Computed values

the gas-phase protolysis ScCp2Cl + CH3OH → Sc(CH3O)Cp2 + HCl was studied in ωB97X-D3(BJ), where its interatomic distance R(Sc-O) of the newly created bond in the first product equals 1.90 Å, its Mayer bond order between the newly bonded Sc and O atoms in the first product equals 0.91, its net atomic charge of Sc in the first product by Hirshfeld partitioning equals 0.49 e, its length of the new hydrogen–chlorine bond in the second reaction product equals 1.28 Å and its MBO of the newly formed H–Cl bond in product 2 equals 0.99.